Simulation summary

Within DFT-r2SCAN, a Mn interstitial defect in TiTaN2 (No. 141) (atomically ordered alloy) is found to have a q_Bader(Mn) of 0.34 e, a Mn site moment, m(Mn) of 0 μB, an Ω_rel of 16.8 Å3, a minimum Mn-N distance of 1.86 Å and a minimum Mn-Ti distance of 1.95 Å.
Within DFT-r2SCAN, Mn at the Pt position in PtAl2 (platinum dialuminide) (No. 225) is found to have a q_Bader(Mn) of -2.27 e, a Mn site moment, m(Mn) of 3.11 μB, an Ω_rel of 1.2 Å3 and a minimum Mn-Al distance of 2.56 Å.
Mn_{i} diffusion in RhSi (rhodium monosilicide) (No. 62) (c > a > b) was studied in DFT-r2SCAN, where its net atomic charge of Mn from Bader analysis, lowest-energy state equals 0.35 e, its local magnetic moment on Mn in the most stable configuration equals 2.88 μB, its ΔV_rel (ground state) equals 16.7 Å3, its closest Mn-Si contact in the lowest-energy structure equals 2.21 Å and its closest Mn-Rh contact in the lowest-energy structure equals 2.47 Å.
Within DFT-r2SCAN, the Mn_Cu-F_i pair in CuAl2 (copper dialuminide) (No. 140) (θ structure, 96-site cell, d = 4.59 Å, no host atom neighbouring both, F with 2 Al neighbours) (remark: leaves out electrons at density maxima between the atoms) is found to have a q_Bader(Mn) of -1.91 e and a q_Bader(F) of -1.02 e.